First-principles data

- As2SSe2 (C2/m): LDA median ħω of optical transitions 2.639 eV